DFT results

* a-Ga–Ge–Se (10 at.% Ga, 25 at.% Ge and 65 at.% Se): r2SCAN+rVV10 (remark: a learned potential made the glass; its conductivities tend to be high) minimum thermal conductivity κ_min at 300 K from the Cahill model 0.28 W/mK, high-T Cahill-Watson-Pohl minimum thermal conductivity 0.29 W/mK, P-wave velocity V_P 2.35 km s⁻¹, transverse sound velocity 1.29 km s⁻¹
* amorphous silicon-boron-nitrogen (46 at.% Si, 5 at.% B and 49 at.% N, ρ = 2.811 g/cm³): r2SCAN+rVV10 (remark: a learned potential made the glass) minimum thermal conductivity κ_min at 300 K from the Cahill model 1.5 W/mK, high-T Cahill-Watson-Pohl minimum thermal conductivity 2.2 W/mK, P-wave velocity V_P 9.63 km s⁻¹, transverse sound velocity 5.67 km s⁻¹
* amorphous In55Sn45 oxide: r2SCAN+rVV10 (remark: a learned potential made the glass) minimum thermal conductivity κ_min at 300 K from the Cahill model 0.91 W/mK, high-T Cahill-Watson-Pohl minimum thermal conductivity 1.0 W/mK, P-wave velocity V_P 5.05 km s⁻¹, transverse sound velocity 2.56 km s⁻¹
* a-Ge–Te–Se (26 at.% Ge, 24 at.% Te and 50 at.% Se): r2SCAN+rVV10 (remark: a learned potential made the glass; its conductivities tend to be high) minimum thermal conductivity κ_min at 300 K from the Cahill model 0.25 W/mK, high-T Cahill-Watson-Pohl minimum thermal conductivity 0.26 W/mK, P-wave velocity V_P 2.22 km s⁻¹, transverse sound velocity 1.22 km s⁻¹
* a-Ge–Sb–Se (31 at.% Ge, 31 at.% Sb and 38 at.% Se): r2SCAN+rVV10 (remark: a learned potential made the glass; its conductivities tend to be high) minimum thermal conductivity κ_min at 300 K from the Cahill model 0.32 W/mK, high-T Cahill-Watson-Pohl minimum thermal conductivity 0.33 W/mK, P-wave velocity V_P 2.63 km s⁻¹, transverse sound velocity 1.47 km s⁻¹
* amorphous Sn80Zr14Ge6 oxide: r2SCAN+rVV10 (remark: a learned potential made the glass) minimum thermal conductivity κ_min at 300 K from the Cahill model 0.98 W/mK, high-T Cahill-Watson-Pohl minimum thermal conductivity 1.1 W/mK, P-wave velocity V_P 5.33 km s⁻¹, transverse sound velocity 2.74 km s⁻¹
* a-Hf-Y-O-N (cation ratio Hf:Y = 53:47, N/(N+O) = 0.1): r2SCAN+rVV10 (remark: a learned potential made the glass) minimum thermal conductivity κ_min at 300 K from the Cahill model 0.89 W/mK, high-T Cahill-Watson-Pohl minimum thermal conductivity 0.98 W/mK, P-wave velocity V_P 4.94 km s⁻¹, transverse sound velocity 2.54 km s⁻¹
* amorphous Si45B32Al23 oxide: r2SCAN+rVV10 (remark: a learned potential made the glass; the cells have voids) minimum thermal conductivity κ_min at 300 K from the Cahill model 1.0 W/mK, high-T Cahill-Watson-Pohl minimum thermal conductivity 1.1 W/mK, P-wave velocity V_P 5.32 km s⁻¹, transverse sound velocity 3.22 km s⁻¹
* amorphous Si54Al25B14Ti7 oxide: r2SCAN+rVV10 (remark: a learned potential made the glass) minimum thermal conductivity κ_min at 300 K from the Cahill model 1.1 W/mK, high-T Cahill-Watson-Pohl minimum thermal conductivity 1.2 W/mK, P-wave velocity V_P 5.90 km s⁻¹, transverse sound velocity 3.43 km s⁻¹
* a-Ag–Ge–As–Se (5 at.% Ag, 23 at.% Ge, 35 at.% As and 37 at.% Se): r2SCAN+rVV10 (remark: a learned potential made the glass; its conductivities tend to be high) minimum thermal conductivity κ_min at 300 K from the Cahill model 0.36 W/mK, high-T Cahill-Watson-Pohl minimum thermal conductivity 0.37 W/mK, P-wave velocity V_P 2.78 km s⁻¹, transverse sound velocity 1.52 km s⁻¹
* a-Ti0.56Zr0.35Al0.09Ox: r2SCAN+rVV10 (remark: a learned potential made the glass) minimum thermal conductivity κ_min at 300 K from the Cahill model 1.2 W/mK, high-T Cahill-Watson-Pohl minimum thermal conductivity 1.4 W/mK, P-wave velocity V_P 6.38 km s⁻¹, transverse sound velocity 3.35 km s⁻¹
* a-Zr-Al-O-N (cation ratio Zr:Al = 77:23, N/(N+O) = 0.28): r2SCAN+rVV10 (remark: a learned potential made the glass) minimum thermal conductivity κ_min at 300 K from the Cahill model 1.1 W/mK, high-T Cahill-Watson-Pohl minimum thermal conductivity 1.3 W/mK, P-wave velocity V_P 6.21 km s⁻¹, transverse sound velocity 3.29 km s⁻¹
* a-Al-Si-O-N (cation ratio Al:Si = 70:30, N/(N+O) = 0.32): r2SCAN+rVV10 (remark: a learned potential made the glass) minimum thermal conductivity κ_min at 300 K from the Cahill model 1.5 W/mK, high-T Cahill-Watson-Pohl minimum thermal conductivity 2.0 W/mK, P-wave velocity V_P 8.49 km s⁻¹, transverse sound velocity 4.73 km s⁻¹
* a-Ge–Te–Se (23 at.% Ge, 9 at.% Te and 68 at.% Se): r2SCAN+rVV10 (remark: a learned potential made the glass; its conductivities tend to be high) minimum thermal conductivity κ_min at 300 K from the Cahill model 0.24 W/mK, high-T Cahill-Watson-Pohl minimum thermal conductivity 0.24 W/mK, P-wave velocity V_P 2.06 km s⁻¹, transverse sound velocity 1.12 km s⁻¹
* amorphous Hf57Al43 oxynitride with 18% N: r2SCAN+rVV10 (remark: a learned potential made the glass) minimum thermal conductivity κ_min at 300 K from the Cahill model 1.0 W/mK, high-T Cahill-Watson-Pohl minimum thermal conductivity 1.2 W/mK, P-wave velocity V_P 5.36 km s⁻¹, transverse sound velocity 2.87 km s⁻¹
* a-Ga–As–S (18 at.% Ga, 29 at.% As and 53 at.% S): r2SCAN+rVV10 (remark: a learned potential made the glass; its conductivities tend to be high) minimum thermal conductivity κ_min at 300 K from the Cahill model 0.43 W/mK, high-T Cahill-Watson-Pohl minimum thermal conductivity 0.44 W/mK, P-wave velocity V_P 3.18 km s⁻¹, transverse sound velocity 1.75 km s⁻¹